crystal  space group  system  method  result
SnSi3  P1  -  HSE06 hybrid DFT  calculated band-gap energy 1.17 eV
tetragonal InNbPt₆  P4/mmm  Ti_Nb center, 1 in every 4 substituted  DFT (PBEsol)  energy of substitution -0.98 eV
tetragonal CuPd₄Sn₃Sr₂  P4̄m2  In_Pd center (site 1 of 3), 1 in every 16 substituted  HSEsol  DOS near EF (about ±0.4 eV) 0.408 states/eV per atom
monoclinic Hf₂RuSi₂  C2/m  (010) slab, 8.0 Å thin film  optB88-vdW  vacuum work function 4.60 eV
rock-salt CNb  -  Mg_Nb center, 1 in every 16 substituted  r²SCAN+SOC  DOS near EF (about ±0.4 eV) 0.348 states/eV per atom
Zr2TiZn3  P4/mmm  (101) surface, 6.1 Å film  DFT (PBEsol)  surface energy per unit area 2.12 J m⁻²
monoclinic Au₂Ga₅  C2/c  (001) slab, 4.9 Å thin film  PBEsol+D3(BJ)  vacuum work function 4.51 eV
monoclinic Cu₂GeTe₃  Cc  Pb_Ge center, 1 in every 6 substituted  HSE06 hybrid DFT  energy of substitution 0.19 eV
orthorhombic Hf₄O  Fdd2  -  MACE-MPA-0 (machine-learned potential)  incompressibility 155 GPa
rhombohedral In₂S₅Zn₂  R3m  Ga_Zn center (site 1 of 2), 1 in every 8 substituted  PET-OMat-S+D3(BJ) (machine-learned potential)  energy of substitution 0.99 eV
orthorhombic PdTa₃  Cmmm  -  DFT (PBEsol)  DOS near EF (about ±0.2 eV) 0.929 states/eV per atom; mean carrier speed at the Fermi energy 4.151 10⁵ m/s
monoclinic Br₄HgIn₂Pb  C2/m  -  DFT (PBEsol)  electron effective mass m* 0.30 m₀